First-principles data

Within r²SCAN, ordered Mg0.25Zn0.75O in Pmc21, #26 (+4.5% shear, axes [010] and [001]) is found to have a hole eff. mass (directional harmonic avg.) of 0.880 m_0, an energy relative to the unstrained structure of 3.155 meV per atom and a τ of 1.900 GPa.
ordered RbKZnSi0.5Ge0.5 in Cm, #8 (ordering with Cm symmetry, 67% of pairs unlike) was studied in GGA-PBEsol, where its hole eff. mass (directional harmonic avg.) equals 1.091 m_0 and its E − E(Amm2 ordering) equals 0.078 meV per atom.